transition-state theory on r2SCAN+rVV10 predicts that the reaction Mo(CO)6 → Mo(CO)5* + CO at a full inhibitor layer of benzotriazole (bound by benzotriazole + OH* → C6H4N3* + H2O; 2.1 per nm²) on amorphous SiO₂ with 4.1 OH per 100 Å² of surface (at a gas pressure of 10 Pa, in a 1.45 nm² simulation cell) (remark: not checked against measurements; one patch of a glass that a learned potential made; the slab has a lower form; with estimated vibrations) has a lg(k_des/s⁻¹) for gaseous product desorption, T = 250 °C of 12.2 and a log10 γ (γ = reaction probability per collision) at 250 °C of -11.5.